First-principles data

## WBr3 adsorbed on Si-terminated t-WSi2(112)
detailed balance with unit sticking on optB88-vdW//rev-vdW-DF2 results
remark: the same calculation in rev-vdW-DF2 missed its lab check on binding energies
log10 k_des(200 °C) in s⁻¹: -38.8
log10 k_des(300 °C) in s⁻¹: -28.9
log10 k_des(400 °C) in s⁻¹: -21.9

## amorphous In-Ga-Zn oxide (In:Ga:Zn = 2:2:1), Ga atom (bonded to 5 O; 3.54 Å from the defect) at interstitial H (charge -1; as H on metal; nearest metals In at 2.0 Å, Ga at 2.1 Å, In at 2.2 Å, Ga at 2.6 Å and Ga at 3.0 Å)
r²SCAN results
remark: not checked against measurements; a learned potential made the glass; usually not the lowest form at this charge; without the cell's charged background, about 0.2 eV higher per unit of positive charge; with the core hole its sign may differ
initial-state Ga 1s core-level binding energy shift relative to the Ga average in the defect-free film: -0.25 eV
initial-state contribution to the Ga 1s binding energy shift, referenced to the same atom with no defect present: -0.08 eV

## wurtzite Al0.75Sc0.25N with Ge on 12.5% of the cation sites and compensating vacancies on 4.17% of the cation sites, stress-free, one quasi-random Al28Sc12Ge6N48 cell, uniform polarization reversal through the layered hexagonal structure
r²SCAN results
remark: not checked against measurements
transition-state energy for polarization switching, relative to the initial polar state: 164.8 meV per formula unit
ΔE(reversed − initial), same dopant site occupancy: 8.5 meV per formula unit
Ps along c (ΔP/2): 113.2 μC cm⁻²

## monoclinic HfO2 (P21/c), vacancy of Hf, charge -1, spin 1/2, about C1 symmetry, nucleus: Hf with 7 O at 2.04 to 2.36 Å, 3.3 Å from the atom with the most spin
r2SCAN on HSE06 geometries results
remark: the state is in doubt; the isotropic part lacks core polarization
¹⁷⁷Hf isotropic hyperfine parameter a_iso: -4.38 MHz
axial hyperfine constant b of hafnium-177 with A∥ = a + 2b: 0.16 MHz

## AlMe3 adsorbed on the bare ruthenium (0001) surface, 0.99 intact molecules per nm²
r2SCAN+rVV10 results
remark: this method missed its lab check; at best metastable, as a reacted form is lower in r2SCAN+rVV10
adsorption energy relative to ½ Al2Me6: -1.73 eV

## α-BaAl2Ge2, r2SCAN-optimized geometry with lattice parameters b < a < c
r2SCAN + Boltzmann transport with a constant mean free path results
remark: not checked against measurements; its Fermi surface is small, so slight doping could change this greatly
three-axis-averaged transverse orbital Δρ/ρ(0) at Bℓ = 100 T nm (ℓ the mean free path): 4.7 %
three-axis-averaged transverse orbital Δρ/ρ(0) at Bℓ = 1000 T nm (ℓ the mean free path): 240 %
orbital LMR at B × MFP = 100 T nm (mean of three axes): 0.70 %
orbital LMR at B × MFP = 1000 T nm (mean of three axes): 7.0 %

## amorphous InGaZnO4 (cooled at 3 K/ps), O atom (bonded to 2 In, 1 Ga and 1 Zn; 3.91 Å from the defect) at interstitial H (charge -1; as H on metal; nearest metals Zn at 1.6 Å, Ga at 2.0 Å, Zn at 2.2 Å, Zn at 2.8 Å and Ga at 2.9 Å)
LAK on r2SCAN geometries results
remark: such values missed their lab check; a learned potential made the glass; usually not the lowest form at this charge
C_Q(¹⁷O): 2.57 MHz

## a-In–Ga–Zn–O with cation ratio In:Ga:Zn = 1:3:6, Zn atom (bonded to 4 O; 3.03 Å from the defect) at an O vacancy (charge +2; the missing O was bonded to 2 Ga and 1 Zn; nearest metals Ga at 1.8 Å, Zn at 2.0 Å, Ga at 2.7 Å, Zn at 3.0 Å and Zn at 3.5 Å)
LAK on r2SCAN geometries results
remark: such values missed their lab check; a learned potential made the glass; includes a lasting rearrangement of the glass; the sign means little, as η is near 1
⁶⁷Zn C_Q: -20.1 MHz

## gas-phase dissociative electron attachment e⁻ + In(OMe) → In + OCH3⁻
r2SCAN-D4//ωB97X-D3(BJ) results
remark: not checked against measurements
0 K thermochemical threshold energy: 1.89 eV

## rock-salt AlN co-doped with 12.5 at.% Zn and 4.17 at.% Mo (cation basis), stress-free, Al40Zn6Mo2N48 SQS supercell, one configuration
HSE06 on r2SCAN+rVV10 geometries results
remark: the same calculation in r2SCAN+rVV10 missed its lab check
ΔE vs. wurtzite (B4): 307.0 meV per formula unit

## perovskite-type CaTiO3 with 1 Ca on the Ti sublattice and 1 vacancy on the O sublattice per 8 formula units, lowest-energy configuration found, zero stress, space group P1, pseudocubic axes a ≤ b ≤ c, single-domain response at 0 K and constant strain
DFT-LDA results
remark: the same calculation in r2SCAN+rVV10 missed its lab check; the cell is polar, so this may be a frozen ferroelectric's response; r2SCAN+rVV10 overestimates undoped CaTiO3's permittivity
mean static relative permittivity: 68.2
zero-frequency relative permittivity along a: 47.0
static dielectric constant along b: 93.2
static k value in the c direction: 64.2

## gaseous ZnF, name: zinc monofluoride
ωB97M-V without VV10//ωB97X-D3(BJ) results
dipole moment: 3.06 D

## surface reaction CHCNCH_ads → CHNC_ads + CH_ads over Ir(111)
harmonic transition-state theory on optB88-vdW//rev-vdW-DF2 results
remark: the same calculation in rev-vdW-DF2 missed its lab check on barriers
log₁₀ of the forward rate constant kf (s⁻¹) at 200 °C: 0.4
log₁₀ of the forward rate constant kf (s⁻¹) at 300 °C: 2.6
log₁₀ of the forward rate constant kf (s⁻¹) at 400 °C: 4.2
log10 kb (s⁻¹ per site, unit coverages) at 300 °C: 2.7

## loss of one F atom from adsorbed SiF2I to the surface, forming SiFI* and F*, on Si-terminated MoSi2(112) in the tetragonal phase
rev-vdW-DF2 results
remark: not checked against measurements
ΔE_rxn (species adsorbed separately): -0.18 eV

## the C11b MoSi2(110) / about 10 Å of melt-quenched TaN / C11b MoSi2(110) junction, mean of 3 small samples, listed from the bottom up, close-packed rows parallel
r²SCAN results
remark: this method missed its lab check; a learned potential made the glass
rigid work of separation at the weakest rigid cut: 3.87 J/m²
work of separation after relaxation at the weakest rigid cleavage plane: 2.88 J/m²

## As dangling bond (backed by one As, one Ga and one In) with added OH near the interface of Al2O3 on As-terminated In0.5Ga0.5As(001), depth 0.9 Å in the In0.5Ga0.5As, upper As-terminated (001) face against Al2O3, interface 1
HSE results
remark: one site in one model; the carrier is trapped on other atoms nearby; the site was built around H, so may be tight; a lower structure may be missing; the passivant doesn't stay bonded at the defect; the defect moves or rebonds away from this site; not checked against measurements
binding energy (positive if bound) relative to a free OH radical (Fermi level at the VBM of In0.5Ga0.5As): 3.59 eV

## interstitial oxygen near the interface between amorphous HfO2 and the underlying amorphous InGaZnO4, host a-InGaZnO4, depth from interface 1: 1.4 Å, bonded neighbors: 1 O at q = +2, 1 Ga and 3 Zn at q = -2
HSE results
remark: one site in one model; a metastable level; the glass itself may hold the carrier; the defect moves or rebonds away from this site; this method missed its lab check; includes rebonding
vertical CTL (+1 → 0) referenced to the VBM of a-InGaZnO4: 3.38 eV
lattice relaxation energy following the vertical +1 → 0 transition: 2.50 eV
configuration coordinate displacement ΔQ for the +1/0 transition: 30.8 amu^½ Å

## splitting of a free GeCl3(OAc) molecule into neutral GeCl2(OAc) and Cl fragments
r2SCAN-D4//ωB97X-D3(BJ) results
remark: not checked against measurements
D_0: 3.66 eV

## a-SiO2 surface at a coverage of 4.1 OH/nm², band of the torsion of OH bonded to Si (the higher in wavenumber of 2 such; one mode per cell) at the reacting site after the step O-H* + HfCl4 → O-HfCl3* + HCl, computational cell 1.5 nm² in area
r2SCAN+rVV10 results
remark: such values missed their lab check in r2SCAN+rVV10; one small patch, and a learned potential made the glass; the product may have lower forms; less sure, as it couples to atoms that were held
ω_harm: 595 cm^-1
harmonic wavenumber with deuterium substituted for hydrogen: 437 cm^-1

## Pd on S's site in free-standing monolayer 2H-MoS2
rev-vdW-DF2 results
remark: not checked against measurements
formation energy when neutral (from fcc Pd and α-S): 2.68 eV

## wurtzite GaN (P63mc), interstitial Pt, charge +2
r²SCAN results
remark: such values missed their lab check
N 1s binding energy shift relative to defect-free bulk in the initial-state approximation (single atom 1.8 Å from the defect centre): 2.13 eV
initial-state N 1s core-level binding-energy shift relative to the perfect crystal, averaged over 2 atoms 2.2 Å from the defect center: 1.68 eV
initial-state N 1s core-level binding-energy shift relative to the perfect crystal, averaged over 2 atoms 3.1 Å from the defect center: 0.70 eV
initial-state N 1s core-level binding-energy shift relative to the perfect crystal, averaged over 2 atoms 3.3 Å from the defect center: 0.97 eV
N 1s binding energy shift relative to defect-free bulk in the initial-state approximation (single atom 3.4 Å from the defect centre): 0.67 eV
N 1s binding energy shift relative to defect-free bulk in the initial-state approximation (single atom 3.6 Å from the defect centre): 0.98 eV

## Al(CH3)2BrCl + ScBr2 → Al(CH3)BrCl + Sc(CH3)Br2 reaction with all species adsorbed on Al/Sc-terminated Al3Sc(111)
harmonic transition-state theory on optB88-vdW//rev-vdW-DF2 results
remark: the same calculation in rev-vdW-DF2 missed its lab check on barriers; the saddle is only one stage's, and another may be higher; DFT didn't follow the whole path
lg(kf/s⁻¹) at 200 °C, site-normalised, unit coverages: 2.8
lg(kf/s⁻¹) at 300 °C, site-normalised, unit coverages: 4.5
lg(kf/s⁻¹) at 400 °C, site-normalised, unit coverages: 5.8
log10 kb (s⁻¹ per site, unit coverages) at 300 °C: 1.0

## one Sn atom on free-standing monolayer 1H-MoS2 with one S vacancy in the upper face, where it lands from above
r2SCAN+rVV10 results
remark: this method missed its lab check
out-of-plane position relative to the sheet centre plane: 2.35 Å

## Cl-loss channel forming Si(OSiH3)⁻ in DEA to gaseous SiCl(OSiH3)
PBE0-D3(BJ)//ωB97X-D3(BJ) results
remark: not checked against measurements
0 K thermochemical threshold energy: 3.74 eV